Calculated properties

CH3CH2I coadsorbed with EtCp on Ir(111) (EtCp preadsorbed at 1.9 nm⁻²), periodic surface cell of 1.61 square nanometres by r2SCAN+rVV10//rev-vdW-DF2 (remark: the same calculation in rev-vdW-DF2 missed its lab check on clean surfaces) -> adsorption energy (negative if bound) -1.08 eV
H2O2 adsorbed on Mo(110) precovered with 2.3 (EtCp) per nm², 1.75 nm² cell by rev-vdW-DF2 (remark: this method missed its lab check on clean surfaces; an adsorbed state may be short-lived) -> adsorption energy (negative if bound) -0.51 eV
CH3OH adsorbed on Ru(10-15) precovered with 1.2 dmpd per nm², 1.69 nm² cell, dmpd: 2,4-dimethylpentadienyl by RPBE//rev-vdW-DF2 (remark: the same calculation in rev-vdW-DF2 missed its lab check on clean surfaces) -> adsorption energy (negative if bound) -0.32 eV
SiCl4 on Si-terminated ZrSi2(021) (cell axes c < a < b) by optB88-vdW//rev-vdW-DF2 (remark: the same calculation in rev-vdW-DF2 missed its lab check) -> adsorption energy (negative if bound) -0.47 eV, formation energy (against HCl(g), SiH4(g) and H2(g)) -3.73 eV